Crystal	Space group	Case	Functional	Remark	Result
B at the coincidence-site-lattice interface Ru(0001)/β-Si₃N₄(0001)	-	one solute atom per 1.58 nm², matched at 25:3 surface cells, rotated by 30°, Si3N4 strained by 2.6% and 2.6%	RPBE	not checked against measurements; an idealized interface, with no sites tried inside the Si3N4	segregation energy at the most stable site, relative to an interstitial site in bulk Ru (negative = favorable segregation) -1.67 eV
gaseous AlMe3(AsH3)	-	name: (arsine)trimethylaluminium	ωB97X-D3(BJ)	-	Hirshfeld atomic charge of Al 0.42 e; Hirshfeld charge per methyl ligand -0.23 e; Hirshfeld charge on the arsine ligand 0.26 e
InGaZnO₄ (amorphous, quench rate = 270 K/ps)	-	Zn atom (neighbours O at 1.92, 1.98 and 2.00 Å; H at 1.70 Å; nearest metal Zn at 2.82 Å; 1.7 Å from the defect) at interstitial H (charge -1; as H on metal; nearest metals Zn at 1.7 Å, In at 1.8 Å, Ga at 2.5 Å, Zn at 3.3 Å and Zn at 3.3 Å)	r2SCAN meta-GGA	such values missed their lab check; a learned potential made the glass; usually not the lowest form at this charge	⁶⁷Zn quadrupole coupling constant (C_Q) 23.2 MHz; quadrupolar asymmetry 0.70
2H-WS2	P63/mmc	interstitial H, 2H polytype, at the measured lattice, charge -1, atom: S with 1 H at 1.47 Å and 3 W at 2.42 to 2.71 Å, 1.5 Å from the defect	r2SCAN meta-GGA	-	ground-state Bader charge of S -0.50 e; S Bader charge variation ΔQ with respect to the perfect lattice 0.18 e